Computed values

Calculations on Sn2Se3Te (Pm) with HSE06+D3(BJ) yield a computed largest energy gap near the Fermi level of 0.415 eV and a computed occupied-unoccupied gap of 0.415 eV.
Calculations on FrGaS2(001) surface (C2/c) (film thickness 10.9 Å) with TASK yield an electron affinity χ of 1.20 eV.
Calculations on BaSrS12 (C2) with LDA yield a hole eff. mass (directional harmonic avg.) of 0.495 m_e and a mixing energy relative to BaS6 and SrS6 in the C2/c structure of -1.167 meV/atom.
Calculations on Ga4AlAs5(100) surface (I-4) (film thickness 18.0 Å) with r²SCAN yield an electron affinity χ of 3.69 eV.
With r²SCAN, we obtain for a two-dimensional (2D) nanosheet of Ag2CrBr6 (R-3) (2-layer-thick film) (remark: doubtful: the smearing may have much effect on the result) a net spin moment of 0.21 μB/atom.
Calculations on Ta2MnSe4 (P-1) with HISS yield a maximum site-projected spin moment of 4.448 Bohr magnetons.
With PBEsol+D3, we obtain for MgCu2SiSSe3(010) surface (Cm) (film thickness 7.9 Å) (remark: doubtful: it includes the strain energy of another functional's geometry) an E_surf of 0.87 J/m2.
With GGA-PBEsol, we obtain for a neutral Mg-on-Ag antisite (next to 6 Ag, 2 Al and 6 Mg) in Mg5Ag6Al (C2/m) (24-atom cell) an electronic DOS in a window of about ±0.4 eV centered on the Fermi energy of 0.274 states/eV per atom.
Calculations on scandium substituting for hafnium (Sc_Hf) (site 2 of 2) in Sr3CaHf4O12 (Pm) (1 in every 8 substituted) with r²SCAN yield a cell parameter a of 5.713 Å, a length of lattice vector b of 8.125 Å, a unit-cell parameter c of 5.786 Å, an average distance from the dopant site to its 6 nearest neighbors of 2.101 Å and a volume change per atom of 0.021 %.
With HSE, we obtain for Sr6SiSn2(10-10) surface (P-62m) (film thickness 22.4 Å) a computed band gap of 0.00 eV.
With PET-OMAD-S (machine-learned potential), we obtain for In3Bi3Se8 (R-3m) an enthalpy of formation of -0.38 eV per atom.
With TASK, we obtain for B2PAs(110) surface (I-42d) (film thickness 11.5 Å) an ionization energy of 5.39 eV.